First-principles data

PBEsol+D3(BJ) predicts that orthorhombic NaHS (Pmc21, orthorhombic) has a calculated smallest direct gap of 3.021 eV.
BEEF-vdW predicts that hexagonal MnZn2Al6 (P-62c, hexagonal) has a calculated band gap of 0.0 eV.
DFT-r2SCAN predicts that cubic CrRh3 (Pm-3m, cubic) (tetrahedral magnetic structure) (remark: doubtful) has an energy relative to the parallel start of 125.0 meV per Cr atom.
DFT-HSE06 gives rhombohedral Pb3Nb2O8 (R-3m, rhombohedral) (with the lattice vectors of Ba3Nb2O8) (remark: doubtful) a hole mass (harmonic mean over directions) of 2.473 m_e.
DFT-PBEsol predicts that Ru2CoNi2Al3 (R3m) has a volume of 12 Å³ per atom.
MS2 gives orthorhombic HfZrO4 (Cmmm, orthorhombic) (remark: doubtful: it includes the strain energy of another functional's geometry) a formation energy of -3.5 eV per atom.
PBEsol+DMFT predicts that cubic Mn2CoAl (F-43m, cubic) has a largest lasting moment of a d shell in the paramagnet of 3.161 μB and a largest instantaneous moment of a d shell of 3.418 μB.
vdW-DF2 gives Ba5V5O14 (P-3m1) (+1.5% biaxial strain in the (0001) plane) a largest spin moment on one atom of 1.799 μB.